Simulation summary

| compound | symmetry | case | experiment | functional | remark | result |
|---|---|---|---|---|---|---|
| CuO | - | (101) film, about 8 Å thick, with Se for the outermost O | - | PBE+U | - | computed band gap 0.00 eV |
| W2SiGe | Pmm2, #25 | neutral Va_W center (next to 2 Ge and 4 Si), 32-site supercell, all Δμ = 0 relative to the elemental phases | - | DFT (r2SCAN) | doubtful: it includes the strain energy of another functional's geometry | formation energy 2.15 eV |
| ZnSe | I-4m2, #119 | -1% biaxial strain in the (001) plane | unstrained ZnSe (sphalerite, F-43m): band gap = 2.58 eV (at Γ) | HSE06@PBE | - | computed widest gap near the Fermi level 2.127 eV; computed gap between filled and empty levels 2.127 eV |
| SnBiSbTe4 | - | 2D form | - | LAK | doubtful | electron affinity 4.03 eV |